GW (G0W0@r²SCAN) predicts that stibnite (Sb2S3) has a computed least direct gap of 2.05 eV, a quasiparticle weight at valence top of 0.76, a quasiparticle weight at conduction bottom of 0.78, a computed band gap with spin-orbit coupling of 1.86 eV and a computed least direct gap with spin-orbit coupling of 1.93 eV. Experiment gives it a smallest direct gap of 1.72 eV (single crystal, direct, optical absorption) and a band gap of 1.7 eV (antimonite).